First-principles data

* B3 BeSe, substitutional C on the Se site (C(Se)), substituted fraction x = 1/27: HSE06 (remark: doubtful) cell spin magnetic moment 2 μB
* H2Ti6O13 in C2/m, neutral missing Ti atom (v(Ti)) (site 3 of 3), 42 atoms per supercell: optB86b-vdW cell spin magnetic moment 0.000 μB, max. atomic spin moment ms 0.000 μB
* 3R-CuInO2, substitutional Ru on the Cu site (Ru(Cu)), substituted fraction x = 1/7: AM05 cell spin magnetic moment 3.074 μB, max. atomic spin moment ms 2.261 μB
* ScIn3S6 in R3, substitutional Ti on the In site (Ti(In)) (site 1 of 3), substituted fraction x = 1/12: LDA (remark: doubtful: the moment doesn't fit the electron count, so bands are partly filled on this k-mesh) cell spin magnetic moment 0.747 μB, max. atomic spin moment ms 0.602 μB
* TlCuBiCl6 in C2, neutral O at an interstitial site (O(i)), 27 atoms per supercell: PBEsol cell spin magnetic moment 3 μB, max. atomic spin moment ms 0.495 μB
* TiMoSTe3 in P3m1, substitutional Ta on the Ti site (Ta(Ti)), substituted fraction x = 1/4: vdW-DF-cx cell spin magnetic moment 0.912 μB, max. atomic spin moment ms 0.171 μB
* Ba3NiN2O in P4/mmm, substitutional S on the N site (S(N)), substituted fraction x = 1/8: r²SCAN (remark: doubtful) cell spin magnetic moment 7 μB
* CaF2 in Fm-3m, substitutional K on the Ca site (K(Ca)), with 25% potassium: PBEsol+D3(BJ) cell spin magnetic moment 1 μB, max. atomic spin moment ms 0.114 μB
* K5AuO2Te in P4/mmm, substitutional Mg on the Au site (Mg(Au)), substituted fraction x = 1/4: r2SCAN+rVV10 cell spin magnetic moment 1 μB, max. atomic spin moment ms 0.026 μB
* Hg3SeTe2 in P3m1, substitutional Sb on the Te site (Sb(Te)) (site 3 of 4), substituted fraction x = 1/16: r²SCAN (remark: doubtful: the moment doesn't fit the electron count, so bands are partly filled on this k-mesh) cell spin magnetic moment 0.770 μB, max. atomic spin moment ms 0.127 μB
* β-Si3N4, neutral missing N atom (v(N)) (site 1 of 2), 28 atoms per supercell: PBEsol cell spin magnetic moment 1 μB, max. atomic spin moment ms 0.049 μB
* Ni5Sn in R32, neutral Sn-on-Ni antisite (next to 10 Ni and 2 Sn), 24-atom cell: PBEsol (remark: doubtful) cell spin magnetic moment 0.000 μB